Calculated properties

Formula & Symmetry & Theory & Result \\
\hline
TlMn3S6 & P-3m1 & r2SCAN & density 4.70 g/cm³; energy above competing phases 30 meV/atom; cohesive energy 3.68 eV/atom; states at Fermi level 0.29 per eV per atom \\
Ag2In2Te3Se & C2 & r²SCAN+rVV10 & density 5.90 g/cm³; energy above competing phases 6 meV/atom; cohesive energy 3.09 eV/atom \\